Simulation summary

At the PW91 level, Pt5InP in P4/mmm (+1% biaxial strain in the (110) plane) shows a D(E) averaged from about 0.2 eV below to about 0.2 eV above EF of 0.207 states/eV per atom.

At the LDA level, FeCoNi in Imm2 ([010] axis strained uniaxially by +1%) shows a D(E) averaged from about 0.2 eV below to about 0.2 eV above EF of 1.083 states/eV per atom, a mean Fermi velocity ⟨vF⟩ of 2.599 10⁵ m/s, a spin polarization near EF of -71.55 % and a largest on-site spin moment of 2.654 μB.

According to r2SCAN+rVV10, SnCuO2 in P4mm (remark: doubtful) has a D(E) averaged from about 0.2 eV below to about 0.2 eV above EF of 0.317 states/eV per atom.

At the PBEsol level, HfTiN in Cmmm (-3% uniaxial strain along [010]) shows a D(E) averaged from about 0.2 eV below to about 0.2 eV above EF of 0.452 states/eV per atom, a total energy per atom referenced to zero strain of 15.27 meV atom⁻¹ and an axial stress under uniaxial loading (tensile positive) of -12.31 GPa.

According to LDA (VWN), VTaHfC3 in P3m1 has a D(E) averaged from about 0.2 eV below to about 0.2 eV above EF of 0.286 states/eV per atom.

According to PBEsol, ordered Ge2.5Si0.5C in R3m (+1% equibiaxial strain in (0001)) has a D(E) averaged from about 0.2 eV below to about 0.2 eV above EF of 0.097 states/eV per atom.

At the LDA level, LiNi3Cu3Sn in Amm2 (-0.8% equibiaxial strain in (100)) shows a D(E) averaged from about 0.2 eV below to about 0.2 eV above EF of 0.463 states/eV per atom, a total energy per atom referenced to zero strain of 1.339 meV atom⁻¹ and an avg. in-plane stress (+ = tension) of -2.459 GPa.

At the PBE level, Ti2CTe2 in I4/mmm shows a D(E) averaged from about 0.2 eV below to about 0.2 eV above EF of 0.761 states/eV per atom.

According to PBEsol, Cs2AgCoF6 in Fm-3m has a D(E) averaged from about 0.2 eV below to about 0.2 eV above EF of 0.972 states/eV per atom, a spin polarization near EF of -70.36 % and a largest on-site spin moment of 2.805 μB.

According to PBEsol, NaCrWS4 in P2/m has a D(E) averaged from about 0.2 eV below to about 0.2 eV above EF of 0.290 states/eV per atom, a spin polarization near EF of -37.14 % and a largest on-site spin moment of 2.372 μB.

According to WC, Sr2ZrNbO6 in P4/mmm has a D(E) averaged from about 0.2 eV below to about 0.2 eV above EF of 0.207 states/eV per atom.

At the r2SCAN+rVV10 level, GdRh5 in P6/mmm (at the lattice parameters of GdCo5) shows a D(E) averaged from about 0.2 eV below to about 0.2 eV above EF of 0.799 states/eV per atom and a spin polarization near EF of 2.83 %.